Compound, Space group, Case, Method, Remark, Result, expt.
Cd₄SnGeO₈, C2/m, +1.5% biaxial strain in the (010) plane, HSE12, -, cell volume per atom 13.4 Å3/atom, -
tetragonal SrC2, I4/mmm, -1.5% biaxial strain in the (001) plane, HSE06 hybrid DFT, -, calculated band gap 2.87 eV, -
CdSiN₂, I4̄2d, at 10 GPa, r2SCAN meta-GGA, without LO-TO splitting, maximum zone-center phonon frequency (no LO-TO splitting) 969 cm-1, -
half-Heusler ScAuSn, F4̄3m, -, r2SCAN meta-GGA, -, lattice parameter along the a axis 6.470 Å; ρ_calc 8.843 g cm⁻³; avg. NN distance r_NN 2.802 Å; shortest Au–neighbor distance in the first coordination shell 2.802 Å; maximum first-shell Au–neighbour separation r_max 2.802 Å, "a = 6.422 Å (MgAgAs type, X-ray powder diffraction)"
kesterite CZTSe, -, -, r2SCAN meta-GGA, -, lattice parameter along the a axis 5.699 Å; unit cell dimension c 11.38 Å; ρ_calc 5.633 g cm⁻³; avg. NN distance r_NN 2.440 Å, "a = 5.688 Å (tetragonal), density 5.689 g/cm³ (tetragonal)"
Ba₃Hf₂TiO₉, P3̄m1, -, SevenNet-0 (machine-learned potential), -, minimum optical phonon frequency ω_min at the Γ point (imaginary modes negative) 79.63 cm-1, -
B₃As₂Sb, I4̄m2, +4.5% shear strain between [001] and [110], DFT (PBEsol), -, strain energy E_s 12.05 meV atom⁻¹; τ_shear 5.717 GPa, -
Mg₄CuAl, I422, -, DFT (PBEsol), -, intrinsic resistivity at 300 K 8.5 micro-ohm cm, -